First-principles data

When Nb replacing Zr in cubic ZrC (zirconium monocarbide) [Fm-3m, no. 225] (rich limits set by the pure elements or spontaneous vacancies, ignoring other compounds) is calculated with RPBE on r2SCAN geometries (remark: not checked against measurements), the heat of solution of bulk niobium at the Zr-rich limit is -0.54 eV and the heat of solution of bulk niobium at the C-rich limit is -1.41 eV. When sp²-bonded a-BN with one extra Y atom (charge +1, Fermi level at mid-gap, mean over cells' lowest sites) is calculated with DD-PBE0 on r2SCAN geometries (remark: not checked against measurements; the glass is a bond-switching model; the glass settled further in some cells), the insertion energy relative to an isolated Y atom is -6.26 eV. We ran optB86b-vdW on r2SCAN geometries on In replacing Mo in cubic Mo3Al [Pm-3n, no. 223] (rich limits set by the pure elements or spontaneous vacancies, ignoring other compounds) (remark: not checked against measurements) and found that its heat of solution of bulk indium at the Mo-rich limit is 2.40 eV and its heat of solution of bulk indium at the Al-rich limit is 2.09 eV. We ran r2SCAN on In replacing C in cubic NbC (niobium(IV) carbide) [Fm-3m, no. 225] (remark: not checked against measurements) and found that its solution energy of In relative to bulk In and diamond is 7.06 eV. When one He atom in amorphous-phase GeO2 (at one cell's lowest site, centred 3.26 Å from the nearest atom of the undisturbed glass, closest contact He to O 3.26 Å) is calculated with r2SCAN+rVV10 (remark: not checked against measurements; a learned potential made the glass), the solution energy (relative to the free gas, negative if bound) is -0.05 eV and the ZPE term in the dissolution energy is 0.01 eV. We ran r2SCAN+rVV10 on rescaled r2SCAN geometries on C trapped at a vacancy of Ta in TaB2 [P6/mmm] (C next to 3 B, host B displaced off the lattice sites, including the vacancy's formation, C taken from CH4 with release of H2, removed Ta referred to the pure element) (remark: not checked against measurements; the real crystal is probably full of vacancies, unlike this ideal one) and found that its energy of solution ΔE_sol (ZPE not included) is 6.08 eV and its dissolution energy with r2SCAN zero-point correction is 5.55 eV. We ran r2SCAN on Ir replacing C in hexagonal WC (tungsten carbide) [P-6m2, no. 187] (rich limits set by the pure elements or spontaneous vacancies, ignoring other compounds) (remark: not checked against measurements) and found that its heat of solution of bulk iridium at the W-rich limit is 7.63 eV and its heat of solution of bulk iridium at the C-rich limit is 8.09 eV. When interstitial Pt in Ti2CN [I41/amd] (an ordered alloy) is calculated with PBEsol on r2SCAN geometries (remark: not checked against measurements; it pushes an atom of N off its site), the solution energy of Pt relative to bulk Pt is 9.22 eV. When Mg replacing Mo in orthorhombic MoN (molybdenum mononitride) [Pnma, no. 62] is calculated with optB86b-vdW on r2SCAN geometries (remark: not checked against measurements; the perfect host can distort, which makes this less sure), the Mg impurity formation energy, referenced to bulk Mg and bulk Mo is -0.67 eV. We ran r2SCAN on Pd replacing Mo in cubic Mo3Si (trimolybdenum silicide) [Pm-3n, no. 223] (remark: not checked against measurements) and found that its Pd impurity formation energy, referenced to bulk Pd and bulk Mo is 1.50 eV. When La on Ti's site in Ti2AlN [P63/mmc] is calculated with r2SCAN (remark: not checked against measurements), the La impurity formation energy, referenced to bulk La and bulk Ti is 3.65 eV. We ran RPBE on r2SCAN geometries on Cd on Sc's site in Al3Sc [Pm-3m] (remark: not checked against measurements) and found that its Cd impurity formation energy, referenced to bulk Cd and bulk Sc is 3.14 eV. We ran r2SCAN on an Ta atom dissolved interstitially in amorphous Ta4N5 (relaxed from the largest voids, mean over sites) (remark: not checked against measurements; a learned potential made the glass; the glass settled further at some sites; an estimate, as the glass settled further at some sites) and found that its solution energy relative to bulk Ta is 0.23 eV. We ran DD-PBE0 on r2SCAN geometries on an extra La atom in amorphous SiOₓ with x = 1.75 (charge +3, Fermi level at mid-gap, mean over cells' lowest sites) (remark: not checked against measurements; the glass is a bond-switching model) and found that its insertion energy relative to an isolated La atom is -2.33 eV. We ran RPBE on r2SCAN geometries on an Be atom dissolved interstitially in amorphous Ru70Ta30 (relaxed from the largest voids, mean over sites) (remark: not checked against measurements; a learned potential made the glass) and found that its solution energy relative to bulk Be is -0.52 eV. We ran RPBE on r2SCAN geometries on an Ir substitutional in cubic Ag (elemental silver) [Fm-3m, no. 225] (remark: not checked against measurements) and found that its solution energy of Ir relative to bulk Ir is 1.34 eV. We ran r2SCAN on W_i in a-SiCN:H ([H] = 21 at.%) (charge 0, mean over cells' lowest sites) (remark: not checked against measurements; the glass is a bond-switching model; the guest binds to a flaw of the glass in some cells; the glass settled further in some cells) and found that its solution energy relative to bulk W is 1.07 eV and its insertion energy relative to an isolated W atom is -6.86 eV. When sp²-bonded a-BN with one extra Co atom (charge +1, Fermi level at mid-gap, mean over cells' lowest sites) is calculated with r2SCAN+rVV10 on r2SCAN geometries (remark: not checked against measurements; the glass is a bond-switching model; the glass settled further in some cells), the solution energy relative to bulk Co is 1.53 eV and the insertion energy relative to an isolated Co atom is -3.36 eV. When an Co atom dissolved interstitially in amorphous GeO2 (charge +2, Fermi level at mid-gap, mean over cells' lowest sites) is calculated with DD-PBE0 on r2SCAN geometries (remark: not checked against measurements; a learned potential made the glass), the insertion energy relative to an isolated Co atom is -5.00 eV. When Ar at an interstitial site in cubic ScAl [Pm-3m, no. 221] (most stable site, Ar next to 2 Al and 4 Sc, host Al displaced off the lattice sites, Ar taken from Ar gas) is calculated with r2SCAN+rVV10 on rescaled r2SCAN geometries (remark: not checked against measurements), the energy of solution ΔE_sol (ZPE not included) is 7.34 eV and the dissolution energy with r2SCAN zero-point correction is 7.38 eV. We ran r2SCAN on He at an interstitial site in cubic Pd (palladium) [Fm-3m, no. 225] (most stable site, He next to 6 Pd, He taken from He gas) (remark: not checked against measurements; run without spin, though r2SCAN would give the crystal moments) and found that its energy of solution ΔE_sol (ZPE not included) is 3.68 eV and its heat of solution with zero-point correction is 3.77 eV. When Ta replacing Al in tetragonal NbAl3 (niobium trialuminide) [I4/mmm, no. 139] (the lowest of the inequivalent sites, rich limits set by the pure elements or spontaneous vacancies, ignoring other compounds) is calculated with RPBE on r2SCAN geometries (remark: not checked against measurements), the heat of solution of bulk tantalum at the Nb-rich limit is 0.74 eV and the heat of solution of bulk tantalum at the Al-rich limit is 1.30 eV. When Si replacing Al in cubic AuAl2 (purple gold) [Fm-3m, no. 225] is calculated with PBEsol on r2SCAN geometries (remark: not checked against measurements), the Si impurity formation energy, referenced to bulk Si and bulk Al is 0.75 eV. When interstitial Cd in V2AlC [P63/mmc] is calculated with PBEsol on r2SCAN geometries (remark: not checked against measurements; it pushes an atom of Al off its site), the solution energy of Cd relative to bulk Cd is 4.63 eV.